Calculated properties

When rock salt GaN with Be on 8.33% of the cation sites and Ti on 8.33% of the cation sites (stress-free, one quasi-random Ga40Be4Ti4N48 cell) is calculated with DFT (PBEsol) (remark: the same calculation in r2SCAN+rVV10 missed its lab check), the total energy relative to the wurtzite structure is 709.2 meV per formula unit. When zinc-blende-type AlN alloyed with Y at a cation fraction of 25% (stress-free, Al36Y12N48 SQS supercell, one configuration) is calculated with r2SCAN meta-GGA (remark: not checked against measurements), the total energy relative to the wurtzite structure is 15.4 meV per formula unit. When zinc-blende-type BeO alloyed with Zn at a cation fraction of 41.7% (stress-free, Be28Zn20O48 SQS supercell, one configuration) is calculated with r2SCAN+rVV10 (remark: not checked against measurements), the total energy relative to the wurtzite structure is -14.4 meV per formula unit. When As-substituted zinc blende GaN (4.17% of anion sites) (supercell of Ga48N46As2, σij = 0 for all components) is calculated with DFT (PBEsol) (remark: not checked against measurements), the total energy relative to the wurtzite structure is 13.7 meV per formula unit. When rock salt-type AlN:Mg,Mo (6.25% Mg, 2.08% Mo, relative to all cations) (stress-free, Al44Mg3MoN48 SQS supercell, one configuration) is calculated with HSE06 on r2SCAN+rVV10 geometries (remark: the same calculation in r2SCAN+rVV10 missed its lab check), the total energy relative to the wurtzite structure is 243.4 meV per formula unit. We ran r2SCAN meta-GGA on layered hexagonal (held flat) GaN with Be on 25% of the cation sites and Ge on 25% of the cation sites (stress-free, one quasi-random Ga24Be12Ge12N48 cell) (remark: not checked against measurements) and found that its total energy relative to the wurtzite structure is 461.9 meV per formula unit. When rock salt Al0.67Sc0.33N with Zn on 8.33% of the cation sites and Si on 8.33% of the cation sites (stress-free, one quasi-random Al24Sc16Si4Zn4N48 cell) is calculated with DFT-LDA (remark: the same calculation in r2SCAN+rVV10 missed its lab check), the total energy relative to the wurtzite structure is 87.2 meV per formula unit. When Ca-Sn co-doped h-BN-like AlN (4.17% Ca, 4.17% Sn of cation sites), constrained to be planar (stress-free, Al44Ca2Sn2N48 SQS supercell, one configuration) is calculated with DFT (PBEsol) (remark: not checked against measurements), the total energy relative to the wurtzite structure is 197.2 meV per formula unit. We ran r2SCAN meta-GGA on zinc blende AlN co-doped with 16.7% Li and 16.7% P on the cation sites (stress-free, Al32Li8P8N48 SQS supercell, one configuration) (remark: not checked against measurements) and found that its total energy relative to the wurtzite structure is -46.3 meV per formula unit. When In-Gd co-doped h-BN-like AlN (12.5% In, 12.5% Gd of cation sites), constrained to be planar (stress-free, Al36In6Gd6N48 SQS supercell, one configuration) is calculated with DFT-LDA (remark: not checked against measurements), the total energy relative to the wurtzite structure is 236.1 meV per formula unit. We ran r2SCAN meta-GGA on zinc blende Al0.75Sc0.25N with C on 4.17% of the anion sites and O on 4.17% of the anion sites (stress-free, Al36Sc12C2N44O2 SQS supercell, one configuration) (remark: not checked against measurements) and found that its total energy relative to the wurtzite structure is 114.8 meV per formula unit. We ran r2SCAN+rVV10 on layered hexagonal phase of ZnO with a manganese cation fraction of 8.33%, constrained to stay flat (stress-free, Zn44Mn4O48 SQS supercell, one configuration) (remark: not checked against measurements; a structure has almost no gap, so the k-mesh may be too coarse) and found that its total energy relative to the wurtzite structure is 98.9 meV per formula unit. When rock salt AlN with Zn on 12.5% of the cation sites and W on 4.17% of the cation sites (stress-free, one quasi-random Al40Zn6W2N48 cell) is calculated with HSE06 on r2SCAN+rVV10 geometries (remark: the same calculation in r2SCAN+rVV10 missed its lab check), the total energy relative to the wurtzite structure is 296.8 meV per formula unit. We ran DFT (PBEsol) on planar-constrained layered-hexagonal Al0.67Sc0.33N:P (P on 4.17% of anion sites) (stress-free, Al32Sc16P2N46 SQS supercell, one configuration) (remark: not checked against measurements) and found that its total energy relative to the wurtzite structure is 108.8 meV per formula unit. We ran r2SCAN+rVV10 on rs-Zn0.67Mg0.33O doped with 4.17 cat.% Li and compensated by V_O on 2.08% of the O sites (stress-free, Zn30Mg16Li2O47 SQS supercell, one configuration) (remark: this method missed its lab check) and found that its total energy relative to the wurtzite structure is -14.7 meV per formula unit. We ran DFT (PBEsol) on sodium-substituted zincblende Zn0.67Mg0.33O with a cation-site dopant fraction of 8.33% balanced by vacancies at 4.17% of the oxygen positions (stress-free, Zn28Mg16Na4O46 SQS supercell, one configuration) (remark: not checked against measurements) and found that its total energy relative to the wurtzite structure is 35.1 meV per formula unit. We ran DFT (PBEsol) on planar-constrained layered-hexagonal AlN:As (As on 2.08% of anion sites) (supercell of Al48N47As, σij = 0 for all components) (remark: not checked against measurements) and found that its total energy relative to the wurtzite structure is 215.4 meV per formula unit. We ran DFT-LDA on Mg-Mo co-doped h-BN-like GaN (25% Mg, 8.33% Mo of cation sites), constrained to be planar (stress-free, Ga32Mg12Mo4N48 SQS supercell, one configuration) (remark: not checked against measurements; an electronic state is unsure; a structure has almost no gap, so the k-mesh may be too coarse) and found that its total energy relative to the wurtzite structure is 238.1 meV per formula unit. When rock salt-type ZnO:Na,Y (16.7% Na, 16.7% Y, relative to all cations) (stress-free, Zn32Na8Y8O48 SQS supercell, one configuration) is calculated with HSE06 on r2SCAN+rVV10 geometries (remark: the same calculation in r2SCAN+rVV10 missed its lab check), the total energy relative to the wurtzite structure is 50.2 meV per formula unit. We ran r2SCAN meta-GGA on zinc blende ZnS with Cd on 50% of the cation sites (stress-free, one quasi-random Zn24Cd24S48 cell) (remark: not checked against measurements) and found that its total energy relative to the wurtzite structure is -2.6 meV per formula unit. We ran DFT (PBEsol) on rock salt-type Al0.75Sc0.25N:Mg,Zr (2.08% Mg, 2.08% Zr, relative to all cations) (stress-free, Al34Sc12ZrMgN48 SQS supercell, one configuration) (remark: the same calculation in r2SCAN+rVV10 missed its lab check) and found that its total energy relative to the wurtzite structure is 67.6 meV per formula unit. We ran r2SCAN meta-GGA on planar-constrained layered-hexagonal Al0.67Sc0.33N:P (P on 2.08% of anion sites) (stress-free, Al32Sc16PN47 SQS supercell, one configuration) (remark: not checked against measurements) and found that its total energy relative to the wurtzite structure is 125.8 meV per formula unit. When Li-Sc co-doped h-BN-like ZnO (16.7% Li, 16.7% Sc of cation sites), constrained to be planar (stress-free, Zn32Li8Sc8O48 SQS supercell, one configuration) is calculated with HSE06 on r2SCAN+rVV10 geometries (remark: not checked against measurements), the total energy relative to the wurtzite structure is 32.6 meV per formula unit. We ran r2SCAN meta-GGA on zinc blende GaN co-doped with 2.08% Li and 4.17% Hf on the cation sites (stress-free, Ga45Hf2LiN48 SQS supercell, one configuration) (remark: not checked against measurements) and found that its total energy relative to the wurtzite structure is 24.8 meV per formula unit. When layered hexagonal Zn0.67Mg0.33O, held flat, with Al substituted on 8.33% of cation sites and 4.17% of cation sites left vacant for charge compensation (stress-free, Zn26Mg16Al4O48 SQS supercell, one configuration) is calculated with DFT (PBEsol) (remark: not checked against measurements), the total energy relative to the wurtzite structure is 13.6 meV per formula unit. We ran DFT (PBEsol) on Mg-Ge co-doped h-BN-like GaN (16.7% Mg, 16.7% Ge of cation sites), constrained to be planar (stress-free, Ga32Mg8Ge8N48 SQS supercell, one configuration) (remark: not checked against measurements) and found that its total energy relative to the wurtzite structure is 383.3 meV per formula unit. We ran r2SCAN+rVV10 on zinc blende Al0.67Sc0.33N co-doped with 4.17% Mg and 4.17% Si on the cation sites (stress-free, Al28Sc16Si2Mg2N48 SQS supercell, one configuration) (remark: not checked against measurements) and found that its total energy relative to the wurtzite structure is 96.5 meV per formula unit. We ran DFT (PBEsol) on zinc blende GaN with Li on 2.08% of the cation sites and Si on 4.17% of the cation sites (stress-free, one quasi-random Ga45Si2LiN48 cell) (remark: not checked against measurements) and found that its total energy relative to the wurtzite structure is 19.5 meV per formula unit. We ran DFT (PBEsol) on rock salt-type AlN:Mg,Ge (4.17% Mg, 4.17% Ge, relative to all cations) (stress-free, Al44Mg2Ge2N48 SQS supercell, one configuration) (remark: the same calculation in r2SCAN+rVV10 missed its lab check) and found that its total energy relative to the wurtzite structure is 232.1 meV per formula unit. When zinc blende AlN co-doped with 25% Sr and 25% Sn on the cation sites (stress-free, Al24Sr12Sn12N48 SQS supercell, one configuration) is calculated with r2SCAN meta-GGA (remark: not checked against measurements), the total energy relative to the wurtzite structure is 96.0 meV per formula unit. When zinc blende ZnO with Ca on 41.7% of the cation sites (stress-free, one quasi-random Zn28Ca20O48 cell) is calculated with DFT-LDA (remark: not checked against measurements), the total energy relative to the wurtzite structure is 43.7 meV per formula unit. We ran r2SCAN meta-GGA on zinc blende AlN co-doped with 37.5% Mg and 12.5% W on the cation sites (stress-free, Al24Mg18W6N48 SQS supercell, one configuration) (remark: not checked against measurements) and found that its total energy relative to the wurtzite structure is 1.6 meV per formula unit.